Simulation summary

## reactant adduct in the vapor-phase ligand-exchange step Hf(CH3)I3 + Al(CH3)3 → Hf(CH3)2I2 + Al(CH3)2I, singlet spin state
r2SCAN-D4//ωB97X-D3(BJ) results
remark: not checked against measurements
enthalpy at 298 K relative to the separated reactants: -70.2 kJ/mol

## reactant adduct in the vapor-phase ligand-exchange step GeCl2(CH3)2 + Al(CH3)3 → GeCl(CH3)3 + Al(CH3)2Cl, singlet spin state
PW6B95-D3(BJ)//ωB97X-D3(BJ) results
remark: not checked against measurements
enthalpy at 298 K relative to the separated reactants: -38.7 kJ/mol

## intermediate of the gas-phase ligand exchange Ir(acac)(cod) + BCl3 → Ir(cod)Cl + BCl2OC(CH3)(CHC(CH3)(O)), singlet, with both the old and the new bonds; acac: acetylacetonate, cod: 1,5-cyclooctadiene
r2SCAN-D4//ωB97X-D3(BJ) results
remark: not checked against measurements
enthalpy at 298 K relative to the separated reactants: -36.1 kJ/mol

## reactant adduct in the vapor-phase ligand-exchange step InF3 + GeH4 → InHF2 + GeH3F, singlet spin state
PW6B95-D3(BJ)//ωB97X-D3(BJ) results
remark: not checked against measurements
enthalpy at 298 K relative to the separated reactants: -31.8 kJ/mol

## reactant adduct in the vapor-phase ligand-exchange step Sn(CH3)Cl + Al(CH3)3 → Sn(CH3)2 + Al(CH3)2Cl, singlet spin state
ωB97M-V//ωB97X-D3(BJ) results
remark: not checked against measurements
enthalpy at 298 K relative to the separated reactants: -35.5 kJ/mol

## the product complex of the gas-phase protolysis TaCp(CO)4 + HCl → TaCl(CO)4 + CpH, singlet
ωB97M-V//ωB97X-D3(BJ) results
remark: not checked against measurements
enthalpy at 298 K relative to the separated reactants: 1.7 kJ/mol

## the reactant complex of the gas-phase oxidative addition Rh(hfac)(CO) + CH3OH → RhH(CH3O)(hfac)(CO), singlet; hfac: hexafluoroacetylacetonate
r2SCAN-D4//ωB97X-D3(BJ) results
remark: not checked against measurements
enthalpy at 298 K relative to the separated reactants: -133.4 kJ/mol

## pre-abstraction complex for Ga(CH3)3 + NH2 → Ga(CH2)(CH3)2 + NH3 (gas phase), spin doublet
ωB97M-V//ωB97X-D3(BJ) results
remark: not checked against measurements
enthalpy at 298 K relative to the separated reactants: -86.7 kJ/mol